Simulation summary

Q: What does r2SCAN meta-GGA give for orthorhombic chromium cobalt silicide (CrCoSi) in Pnma?
A: The volumetric mass density is 6.43 g/cm³, the energy above the convex hull of competing phases is -62 meV/atom and the cohesive energy is 4.68 eV atom⁻¹.

Q: What does r2SCAN meta-GGA give for monoclinic iron(II) oxide(111) surface in C2/m?
A: The surface energy σ is 0.36 J/m².

Task: estimate the r2SCAN meta-GGA result for orthorhombic Hf-V-Ir compound HfVIr(100) surface in Cmcm.
Answer: surface energy σ 2.89 J/m²

Task: estimate the HSE06 hybrid DFT result for orthorhombic zinc beryllium oxide (Zn$_2$BeO$_3$) in Cmc2$_1$.
Answer: magnetic moment per atom 0.00 μB per atom

Q: What does r²SCAN+rVV10 give for Ti3GeN in Cmcm?
A: The bulk modulus B is 184 GPa.

Q: What does r2SCAN meta-GGA give for monoclinic lutetium pyrogermanate in C2/m?
A: The E$_f$ is -2.81 eV atom⁻¹.

Q: What does r2SCAN meta-GGA give for a (021)-oriented surface of orthorhombic hafnium zirconium nitride (HfZrN) in Pmn2$_1$?
A: The surface energy σ is 2.08 J/m².

Q: What does r2SCAN meta-GGA give for a (1$\bar{2}$1)-oriented surface of triclinic beryllium vanadium oxide (Be$_{15}$VO$_{16}$) in P1 (remark: may be polar)?
A: The surface energy σ is 1.26 J/m².

Task: estimate the the study of doping limits (r²SCAN+rVV10, against HSE06's band edges) result for In2GeSe in I-42d.
Answer: E$_{CBM}$ − E$_{pin}$ for n-type doping -0.69 eV, VBM-referenced Fermi energy at the hole-doping limit 0.37 eV and lower of the n-type and p-type doping limits -0.69 eV

Task: estimate the r2SCAN meta-GGA result for a $\mathrm{Na_{i}}$ center in orthorhombic gadolinium zirconium oxide (Gd$_2$ZrO$_5$) in Cmcm (remark: may include the filling of a band).
Answer: interstitial sodium binding energy -1.05 eV and insertion voltage V$_{ins}$ (one Na atom added) -1.05 V

Q: What does r²SCAN+rVV10 give for Hg12Ga in Im-3?
A: The magnetic moment per atom is 0.00 μB per atom.

Task: estimate the the study of a defect in HSE06 (with r²SCAN's lattice and size correction) result for a $\mathrm{Mn_{Zn}}$ center in triclinic zinc molybdate in P$\bar{1}$.
Answer: donor level below the CBM (HSE06) 3.00 eV and ionisation energy of the defect's deepest level with respect to the nearer band edge (HSE06) 2.30 eV